compound  space group  system  functional  remark  result
TlCu₄S₃  P4/mmm  -  r2SCAN  -  formation energy from the elements -0.30 eV/atom
beta-cadmium diphosphide  -  point defect V_Cd  r²SCAN with HSE06 band edges  further charges may be stable  zero-phonon line for electron capture in charge state -1 1.30 eV; lattice relaxation energy for electron capture by the -1 charge state 0.10 eV; Eem (radiative e⁻ capture, initial charge -1) 1.20 eV; emission bandwidth at 300 K for electron capture by a center of charge -1 0.17 eV
cubic diamond (carbon)  -  Ge_C–N_C pair  HSE06  -  Eb (p-type limit, EF = Ev, energy cost of separating the pair) 1.17 eV; Eb (EF = Ev + Eg/2, energy cost of separating the pair) 1.17 eV; Eb (n-type limit, EF = Ec, energy cost of separating the pair) 1.27 eV; Eb (neutral defects, energy cost of separating the pair) 1.01 eV
ordered CaTe₀.₂Se₀.₈(110)  I4/m  terminated by half a layer of CaTe, with CaSe beneath  r²SCAN+rVV10  -  tensile surface stress τ averaged over in-plane directions 0.8 N/m